| formula | case | functional | remark | energy barrier measured from the isolated adsorbed reactants [eV] |
|---|---|---|---|---|
| reaction Ru(tmm)(CO)3* + O* → Ru(CO)3* + CH2C(CH2)CH2O* on Ru(0001) | tmm: trimethylenemethane | rev-vdW-DF2 | this method missed its lab check; DFT didn't follow the whole path | 1.81 |
| acac(ads) + N₂H₄(ads) → Hacac(ads) + NH₂NH(ads) on Mo(321) | Hacac: acetylacetone (enol), acac: acetylacetonate | optB88-vdW//rev-vdW-DF2 | the same calculation in rev-vdW-DF2 missed its lab check | 1.14 |